Calculated properties

SiH4 adsorbed on the clean Cu(100) surface, coverage 0.99 per nm², intact
functional: RPBE
remark: at best metastable, as a reacted form is lower in r2SCAN+rVV10
d_min(Si_ads-Cu_surf): 2.45 Å